Simulation summary

| formula | case | method | result |
|---|---|---|---|
| gaseous AuS | name: gold monosulfide | ωB97X-D3(BJ) | Hirshfeld atomic charge of Au 0.21 e; Hirshfeld atomic charge of S -0.21 e; Au Hirshfeld spin population 0.10; S Hirshfeld spin population 0.90 |
| gaseous AuMe⁻ | doublet, anion of: methylgold | ωB97X-D3(BJ) | Hirshfeld atomic charge of Au -0.59 e; methyl ligand charge (Hirshfeld) -0.41 e; Au Hirshfeld spin population 0.80; methyl Hirshfeld spin population 0.20 |
| gaseous AuI⁺ | doublet, cation of: gold monoiodide | ωB97X-D3(BJ) | Hirshfeld atomic charge of Au 0.55 e; Hirshfeld atomic charge of I 0.46 e; Au Hirshfeld spin population 0.09; I Hirshfeld spin population 0.91 |
| gaseous AuCl(PF3)⁻ | doublet, anion of: chloro(trifluorophosphine)gold | ωB97X-D3(BJ) | Hirshfeld atomic charge of Au 0.05 e; Hirshfeld atomic charge of Cl -0.49 e; Hirshfeld partial charge on PF₃ -0.56 e; Au Hirshfeld spin population 0.09; Cl Hirshfeld spin population 0.02; Hirshfeld spin population on the trifluorophosphine ligand 0.89 |
| gaseous AuCl | name: gold monochloride | ωB97X-D3(BJ) | Hirshfeld atomic charge of Au 0.30 e; Hirshfeld atomic charge of Cl -0.30 e |
| gaseous Au(N2)⁻ | singlet, anion of: (dinitrogen)gold | ωB97X-D3(BJ) | Hirshfeld atomic charge of Au -0.95 e; Hirshfeld charge on the dinitrogen ligand -0.05 e |
| gaseous Au(OH) | name: hydroxogold | ωB97X-D3(BJ) | Hirshfeld atomic charge of Au 0.26 e; OH group charge (Hirshfeld) -0.26 e |
| gaseous AuMe(PF3) | name: methyl(trifluorophosphine)gold | ωB97X-D3(BJ) | Hirshfeld atomic charge of Au 0.16 e; methyl ligand charge (Hirshfeld) -0.26 e; Hirshfeld partial charge on PF₃ 0.10 e |
| gaseous AuMe3⁻ | doublet, anion of: trimethylgold | ωB97X-D3(BJ) | Hirshfeld atomic charge of Au 0.14 e; least positive Hirshfeld charge on one methyl ligand -0.42 e; highest Hirshfeld charge on any one methyl ligand -0.29 e; Au Hirshfeld spin population 0.47; min. Hirshfeld spin pop., single CH3 ligand 0.06; highest Hirshfeld spin population on one methyl ligand 0.42 |
| gaseous AuCl(CNMe) | name: chloro(methyl isocyanide)gold | ωB97X-D3(BJ) | Hirshfeld atomic charge of Au 0.20 e; Hirshfeld atomic charge of Cl -0.39 e; Hirshfeld charge on the methyl isocyanide ligand 0.19 e |
| gaseous AuMe⁺ | doublet, cation of: methylgold | ωB97X-D3(BJ) | Hirshfeld atomic charge of Au 0.77 e; methyl ligand charge (Hirshfeld) 0.23 e; Au Hirshfeld spin population 0.67; methyl Hirshfeld spin population 0.33 |
| gaseous AuF3 | name: gold trifluoride | ωB97X-D3(BJ) | Hirshfeld atomic charge of Au 0.82 e; minimum Hirshfeld charge on a single F atom -0.31 e; most positive fluorine Hirshfeld atomic charge -0.20 e |